When TiCl4 adsorbed on amorphous SiO2 with a methylated surface, used as a model of SiOCH, having 2.8 Si-CH3 and 1.4 OH per square nanometer (1.45 nm² cell, gas at 10 Pa) is calculated with transition-state theory on optB88-vdW//r²SCAN+rVV10 (remark: not checked against measurements; one patch of a glass that a learned potential made; the slab may have a lower form), the log10 of the equilibrium fractional coverage by the intact molecule at 250 °C, ignoring reactions is -7.4.
When benzotriazole adsorbed on clean Ru(0001) (1.01 nm² cell, gas at 10 Pa) is calculated with transition-state theory on optB88-vdW//r²SCAN+rVV10 (remark: not checked against measurements), the log10 of the equilibrium fractional coverage by the intact molecule at 250 °C, ignoring reactions is 0.0.
We ran transition-state theory on rev-vdW-DF2//r²SCAN+rVV10 on tricarbonyl(trimethylenemethane)ruthenium adsorbed on a full inhibitor layer of trimethoxy(propyl)silane (bound by Si(nPr)(OMe)3 → SiC5H13O2* + CH2O* + ½ H2; 2.0 per nm²) on bare W(110) (1.48 nm² cell, gas at 10 Pa) (remark: not checked against measurements; with estimated vibrations) and found that its log10 of the equilibrium fractional coverage by the intact molecule at 250 °C, ignoring reactions is -8.9.
We ran transition-state theory on optB88-vdW//r²SCAN+rVV10 on RuO4 adsorbed on a full inhibitor layer of HCOOH (bound by HCOOH + NH2* → CHO2* + NH3; 4.3 per nm²) on amorphous Si3N4, surface groups: 4.3 NH2/nm² + 4.3 NH/nm² (1.16 nm² cell, gas at 10 Pa) (remark: not checked against measurements; one patch of a glass that a learned potential made; the slab has a lower form; with estimated vibrations) and found that its log10 of the equilibrium fractional coverage by the intact molecule at 250 °C, ignoring reactions is -6.5.
We ran transition-state theory on rev-vdW-DF2//r²SCAN+rVV10 on MoCl5 adsorbed on a full inhibitor layer of hexafluoroacetylacetone (enol) (bound by Hhfac + OH* → C5HO2F6* + H2O; 2.7 per nm²) on amorphous Al2O3 with 7.2 OH/nm² (1.11 nm² cell, gas at 10 Pa) (remark: not checked against measurements; one patch of a glass that a learned potential made; the slab has a lower form; with estimated vibrations) and found that its log10 of the equilibrium fractional coverage by the intact molecule at 400 °C, ignoring reactions is -10.5.
We ran transition-state theory on optB88-vdW//r²SCAN+rVV10 on bis(ethylcyclopentadienyl)ruthenium adsorbed on a full inhibitor layer of butanal (bound by butanal → C4H7O* + ½ H2; 5.6 per nm²) on pristine TiN(100) (1.78 nm² cell, gas at 10 Pa) (remark: not checked against measurements; with estimated vibrations) and found that its log10 of the equilibrium fractional coverage by the intact molecule at 250 °C, ignoring reactions is -5.0.
When tetrakis(dimethylamido)hafnium adsorbed on a full inhibitor layer of butylamine (bound by BuNH2 + OH* → C4H10N* + H2O; 4.2 per nm²) on amorphous HfO2 with 6.7 OH/nm² (1.19 nm² cell, gas at 10 Pa) is calculated with transition-state theory on ωB97M-V//r²SCAN+rVV10 (remark: not checked against measurements; one patch of a glass that a learned potential made; with estimated vibrations), the log10 of the equilibrium fractional coverage by the intact molecule at 250 °C, ignoring reactions is -7.9.
We ran transition-state theory on optB88-vdW//r²SCAN+rVV10 on (2,4-dimethylpentadienyl)(ethylcyclopentadienyl)ruthenium adsorbed on clean Cu(111) (0.88 nm² cell, gas at 10 Pa) (remark: not checked against measurements; crowded by its periodic images) and found that its log10 of the equilibrium fractional coverage by the intact molecule at 250 °C, ignoring reactions is -2.6.